Calculated properties

With WC, we obtain for K₃NO₃ in I4cm a computed largest Eg near the Fermi energy of 2.119 eV and a computed occupied-unoccupied gap of 0.269 eV.